{"compound": "adsorbed Mg cluster of size n = 5 on Rh(111)", "system": "lowest-energy non-flat-lying structure", "method": "GGA-PBEsol", "r_min(Mg-Mg) within the cluster [angstrom]": 2.99, "distance to the nearest surface Rh atom [angstrom]": 2.54, "qB(cluster) [e]": 3.94, "net Hirshfeld spin moment of the cluster [μ_B]": 0.0, "E_adh, frozen free-cluster reference (positive = bound) [eV]": 10.28}